DFT results

Formula	Space group	System	Theory	Remark	Surface energy per unit area [J m-2]
(010) orthorhombic FeNiPd surface	Imm2	film 3.5 angstroms in thickness	GGA-PBEsol	-	2.36
pyrite-type NiS2	Pa-3	(110) surface, 5.9 Å film	revPBE	doubtful: it includes the strain energy of another functional's geometry	0.32